First-principles data

LAK on r2SCAN geometries gives a Ga atom (bonded to 4 O; 3.39 Å from the defect) at an O vacancy holding two H (charge 0; as two H on metals; the missing O was bonded to 2 In and 2 Zn; nearest metals Zn at 1.8 Å, In at 2.2 Å, In at 2.4 Å, Zn at 3.0 Å and Ga at 3.4 Å) in amorphous indium gallium zinc oxide with an atomic ratio of In:Ga:Zn = 1:1:2 (remark: such values missed their lab check; a learned potential made the glass) a C_Q(⁷¹Ga) of -11.3 MHz.